DFT results

compound, case, functional, remark, "log10 of the net rate per site in s⁻¹, ignoring competing reactions (150 °C)", "log10 of the net rate per site in s⁻¹, ignoring competing reactions (250 °C)", "log10 of the net rate per site in s⁻¹, ignoring competing reactions (350 °C)"
amorphous HfO2 surface with an OH density of 6.7 nm⁻², "reaction O-H* + HfCl4 → O-HfCl3* + HCl at a full inhibitor layer of pinacolborane (bound by HBpin + H* → BC6H12O2* + H2; 3.3 per nm²), supercell area 1.19 nm², p_gas = 10 Pa", transition-state theory on HSE06-D3(BJ)//r2SCAN+rVV10, "not checked against measurements; from a constrained structure, not a true saddle; includes a rearrangement of the surface; one patch of a glass that a learned potential made; other bonds change too; the separated products may be too high; the true top may be higher; with estimated vibrations", -18.3, -15.1, -12.8